With r2SCAN, we obtain for LaAu in No. 63 (+0.5% biaxial strain in the (001) plane) a volume of 28 Å³/atom.